DFT results

Cu$_{2}$ZnO$_{4}$(001) surface (space group I4$_{1}$/amd); r2SCAN; H$_{2}$O adsorption energy at a metal or metalloid cation site -0.40 eV; NH$_{3}$ adsorption energy at a metal or metalloid cation site -0.59 eV; adsorption energy difference (H$_{2}$O minus NH$_{3}$) at a metal or metalloid cation site 0.19 eV
zircon-type LuVO4 (space group I41/amd), (100) surface; r2SCAN; H$_{2}$O adsorption energy at a metal or metalloid cation site -0.92 eV; NH$_{3}$ adsorption energy at a metal or metalloid cation site -1.06 eV; adsorption energy difference (H$_{2}$O minus NH$_{3}$) at a metal or metalloid cation site 0.14 eV
α-Y$_{2}$Si$_{2}$O$_{7}$(001) surface (space group P$\bar{1}$); r2SCAN; H$_{2}$O adsorption energy at a metal or metalloid cation site -1.09 eV; NH$_{3}$ adsorption energy at a metal or metalloid cation site -1.08 eV; adsorption energy difference (H$_{2}$O minus NH$_{3}$) at a metal or metalloid cation site -0.01 eV
Cu$_{3}$Co$_{3}$Te$_{2}$O$_{12}$(100) surface (space group I2$_{1}$3); r2SCAN+U (remark: with the H2O split); H$_{2}$O adsorption energy at a metal or metalloid cation site -2.57 eV; adsorption energy difference (H$_{2}$O minus NH$_{3}$) at a metal or metalloid cation site -0.83 eV